aqueous-phase scission of the yttrium–oxygen bond in Y(OH)F(H₂O)-OY(OH)₂(H₂O) (a molecular model for Y₂O₃) by H₃PO₄, 3 further explicit waters, etchant at 1 mol/L, a path on which the metal first binds the new group by ωB97M-V/SMD//B3LYP-D4 (remark: this method missed its lab check; the change with temperature is unreliable; the vibrations don't confirm a saddle; the metal has fewer neighbors than in many solids, so may react far more easily than its film; the metal may hold too few waters; ωB97M-V's barriers on metals are below measured ones; forms with a further bridge, which can be much lower, were left out) → effective activation Gibbs energy at 80 °C (maximum rise above the lowest preceding minimum, reactants included) 31.0 kJ mol⁻¹, log10(k_Eyring/s⁻¹) per bond at 80 °C with 1 mol/L etchant 8.3, effective activation Gibbs energy at 160 °C (maximum rise above the lowest preceding minimum, reactants included) 30.8 kJ mol⁻¹, log10(k_Eyring/s⁻¹) per bond at 160 °C with 1 mol/L etchant 9.2
aqueous-phase attack of the HF₂⁻ ion that cleaves the Si–N bond of Si(NH₂)₃-N(SiH₃)₂ (a cluster representing silicon nitride), 3 further explicit waters, etchant at 1 mol/L, associative path by ωB97M-V/SMD//B3LYP-D4 (remark: this method missed its lab check; the change with temperature is unreliable; probably overstates the barrier, as another protonated group would leave first; ωB97M-V's Si-N barriers are far below those from measured etch rates) → effective activation Gibbs energy at 80 °C (maximum rise above the lowest preceding minimum, reactants included) 88.3 kJ mol⁻¹, log10(k_Eyring/s⁻¹) per bond at 80 °C with 1 mol/L etchant -0.2
aqueous-phase attack of the NH₂O⁻ ion that cleaves the Si–N bond of SiF₃-NHSiH₃ (a cluster representing silicon nitride), 3 further explicit waters, etchant at 1 mol/L, associative path by ωB97M-V/SMD//B3LYP-D4 (remark: this method missed its lab check; the change with temperature is unreliable; ωB97M-V's Si-N barriers are far below those from measured etch rates) → effective activation Gibbs energy at 80 °C (maximum rise above the lowest preceding minimum, reactants included) 37.8 kJ mol⁻¹, log10(k_Eyring/s⁻¹) per bond at 80 °C with 1 mol/L etchant 7.3
the aqueous cleavage of the Si-N bond of Si(NH2)2F-NHSiH3 (a cluster model of silicon nitride) by acid hydrolysis with H3O⁺, no further explicit waters, etchant at 1 mol/L, associative path by ωB97M-V/SMD//B3LYP-D4 (remark: this method missed its lab check; the change with temperature is unreliable; probably overstates the barrier, as another protonated group would leave first; a lower path may exist; with so few waters the separated reactants lie too high, so the etchant seems too reactive; ωB97M-V's Si-N barriers are far below those from measured etch rates) → effective activation Gibbs energy at 80 °C (maximum rise above the lowest preceding minimum, reactants included) 132.7 kJ mol⁻¹, log10(k_Eyring/s⁻¹) per bond at 80 °C with 1 mol/L etchant -6.8, effective activation Gibbs energy at 160 °C (maximum rise above the lowest preceding minimum, reactants included) 133.4 kJ mol⁻¹, log10(k_Eyring/s⁻¹) per bond at 160 °C with 1 mol/L etchant -3.1
the aqueous oxidation of the Si-H bond of SiH(SiH3)2-H (a cluster model of silicon) by H2O2, 3 further explicit waters, etchant at 1 mol/L, multistep oxidation by ωB97M-V/SMD//B3LYP-D4 (remark: this method missed its lab check; the change with temperature is unreliable) → effective activation Gibbs energy at 80 °C (maximum rise above the lowest preceding minimum, reactants included) 155.1 kJ mol⁻¹, log10(k_Eyring/s⁻¹) per bond at 80 °C with 1 mol/L etchant -10.1
Si–O cleavage reaction Si(CH₃)₃–OSiH₃ + HF + HCl in water (cluster model of low-k OSG), 3 further explicit waters, etchant at 1 mol/L, its parts already together, direct path with no adduct by ωB97M-V/SMD//B3LYP-D4 (remark: this method missed its lab check; the change with temperature is unreliable) → effective activation Gibbs energy at 80 °C (maximum rise above the lowest preceding minimum, reactants included) 89.5 kJ mol⁻¹, log10 of the Eyring rate constant per bond (s⁻¹) at 80 °C and 1 M preassociated etchant -0.4
the aqueous oxidation of the Ge-H bond of GeH(GeH3)2-H (a cluster model of germanium) by ClO⁻, 3 further explicit waters, etchant at 1 mol/L, one-step oxidation by ωB97M-V/SMD//B3LYP-D4 (remark: this method missed its lab check; the change with temperature is unreliable; B3LYP-D4 and ωB97M-V disagree, so the saddle may be misplaced; ωB97M-V's barriers for Ge and SiGe are far above those from measured etch rates) → effective activation Gibbs energy at 80 °C (maximum rise above the lowest preceding minimum, reactants included) 139.4 kJ mol⁻¹, log10(k_Eyring/s⁻¹) per bond at 80 °C with 1 mol/L etchant -7.8
aqueous-phase scission of the tantalum–oxygen bond in TaO(OH)₂-OTaO(OH)₂ (a molecular model for Ta₂O₅) by HCl, 3 further explicit waters, etchant at 1 mol/L, its parts already together, a path on which the metal first binds the new group by ωB97M-V/SMD//B3LYP-D4 (remark: this method missed its lab check; the change with temperature is unreliable; rough, as its top isn't a saddle; the metal has fewer neighbors than in many solids, so may react far more easily than its film; the metal may hold too few waters; ωB97M-V's barriers on metals are below measured ones; forms with a further bridge, which can be much lower, were left out) → effective activation Gibbs energy at 80 °C (maximum rise above the lowest preceding minimum, reactants included) 36.3 kJ mol⁻¹, log10 of the Eyring rate constant per bond (s⁻¹) at 80 °C and 1 M preassociated etchant 7.5
hydrolytic Si–N scission mediated by aqueous H₃PO₄ in a Si(NH₂)₃-NHSiF₃ cluster representing silicon nitride, 3 further explicit waters, etchant at 1 mol/L, associative path by ωB97M-V/SMD//B3LYP-D4 (remark: this method missed its lab check; the change with temperature is unreliable; probably overstates the barrier, as another protonated group would leave first; ωB97M-V's Si-N barriers are far below those from measured etch rates) → activation free energy at 80 °C (largest rise from the reactants or any earlier minimum, on or off the pathway) 117.8 kJ mol⁻¹, log10(k_Eyring/s⁻¹) per bond at 80 °C with 1 mol/L etchant -4.6, activation free energy at 160 °C (largest rise from the reactants or any earlier minimum, on or off the pathway) 118.2 kJ mol⁻¹, log10(k_Eyring/s⁻¹) per bond at 160 °C with 1 mol/L etchant -1.3
the aqueous cleavage of the Hf-N bond of Hf(NH2)3-NHHf(NH2)3 (a cluster model of a nitrogen-rich nitride of Hf) by acid hydrolysis with H3O⁺, 3 further explicit waters, etchant at 1 mol/L, hydrolysis by ωB97M-V/SMD//B3LYP-D4 (remark: this method missed its lab check; the change with temperature is unreliable; the metal has fewer neighbors than in many solids, so may react far more easily than its film; the metal may hold too few waters; ωB97M-V's barriers on metals are below measured ones; forms with a further bridge, which can be much lower, were left out) → effective activation Gibbs energy at 80 °C (maximum rise above the lowest preceding minimum, reactants included) 34.7 kJ mol⁻¹, log10(k_Eyring/s⁻¹) per bond at 80 °C with 1 mol/L etchant 7.7, effective activation Gibbs energy at 160 °C (maximum rise above the lowest preceding minimum, reactants included) 33.2 kJ mol⁻¹, log10(k_Eyring/s⁻¹) per bond at 160 °C with 1 mol/L etchant 9.0
the aqueous cleavage of the Si-O bond of Si(OSiH3)2(OH)-OSiH3 (a cluster model of SiO2) by two HF, 3 further explicit waters, etchant at 1 mol/L, its parts already together, associative path by ωB97M-V/SMD//B3LYP-D4 (remark: this method missed its lab check; the change with temperature is unreliable) → effective activation Gibbs energy at 80 °C (maximum rise above the lowest preceding minimum, reactants included) 75.4 kJ mol⁻¹, log10 of the Eyring rate constant per bond (s⁻¹) at 80 °C and 1 M preassociated etchant 1.7
aqueous-phase attack of the OH⁻ ion that cleaves the Si–N bond of Si(NH₂)₃-NH₂ (a cluster representing silicon nitride), 3 further explicit waters, etchant at 1 mol/L, associative path by ωB97M-V/SMD//B3LYP-D4 (remark: this method missed its lab check; the change with temperature is unreliable; ωB97M-V's Si-N barriers are far below those from measured etch rates) → effective activation Gibbs energy at 80 °C (maximum rise above the lowest preceding minimum, reactants included) 81.6 kJ mol⁻¹, log10(k_Eyring/s⁻¹) per bond at 80 °C with 1 mol/L etchant 0.8